Simulation summary

According to PBEsol on HSE06 geometries, the (Cu_Zn–V_Zn) defect complex in ZnO (charge -1, spin 1, about Cs symmetry, nucleus: Cu with 4 O at 1.82 to 1.93 Å, part of the defect and with the most spin) (remark: not checked against measurements; rough, as it's sensitive to the k-mesh) has a quadrupole coupling eQVzz/h of ⁶³Cu of 18.8 MHz.

According to DD-PBE0 on HSE06 geometries, N on O's site next to interstitial Cu in alpha-quartz SiO2 (P3221) (charge -1, spin 1/2, about C1 symmetry, nucleus: Cu with 1 N at 1.90 Å, 1 Si at 2.31 Å and 1 O at 2.36 Å, part of the defect and with the most spin) (remark: not checked against measurements; this charge is never the stable one) has a quadrupole coupling eQVzz/h of ⁶³Cu of 73.6 MHz.